DFT results

rev-vdW-DF2 predicts that HfSc2Ru2Ga in I4/mmm (remark: doubtful: it includes the strain energy of another functional's geometry) has an energy of mixing from Sc3Ru2Ga and Hf3Ru2Ga in the P4/mmm structure of -21.33 meV/atom.